Compound, Space group, Case, Functional, Remark, Result, experimental value
(10-10) wurtzite gallium arsenide surface, -, 6.9 Å thick, HSE06@PBE, -, calculated band gap 1.77 eV, "bulk GaAs (F-43m): band gap 1.42 eV (300 K, bulk)"
(11-20) ordered Cd0.5Zn0.5O surface, #156, 6.9 Å thick, WC, -, ionization potential 5.87 eV, -
InAlAsSb, P3m1, "(11-20) surface, 4.3 Å film", DFT-LDA, doubtful: it includes the strain energy of another functional's geometry, surface energy 0.54 J/m², -
ordered Sc0.75Al0.25N, #12, "neutral Al_Sc center (site 2 of 2), 32-atom simulation cell, with respect to the elemental phases", MACE-MPA-0+D3(BJ) (machine-learned potential), -, formation energy 2.00 eV, -
InAlO3, #161, -, DFT (PBE), -, static dielectric constant 14.2, -
(0 1 0) WHfO4 surface, #65, 3.5 Å thick, DFT (PBEsol), -, surface energy 1.23 J/m², -
ordered W0.5Mo0.5Al5, #149, "Zn_Al center (site 4 of 5), on 1 of 30 sublattice sites", optB88-vdW, -, density of states within about 0.4 eV of the Fermi level 0.195 states/eV per atom, -
Cd10SeSTe8, Pm, -, PET-OMAD-S (machine-learned potential), -, transverse speed of sound in a polycrystal 1.577 km/s; elastic Debye temperature 165.3 K, -